Ba2CaPbGe4O12 (space group I4/mmm) by DFT-PBE (remark: doubtful: it includes the strain energy of another functional's geometry) => energy of mixing from BaCaGe2O6 and BaPbGe2O6 in the P4/mmm structure 3.181 meV/atom